{"formula": "Ba4YZnRuMoO12", "sg": "Pmmn, No. 59", "xc": "r2SCAN+U+rVV10", "B0 [GPa]": 147}
{"formula": "CoPt3", "sg": "P-6m2, No. 187", "xc": "r²SCAN", "B0 [GPa]": 249}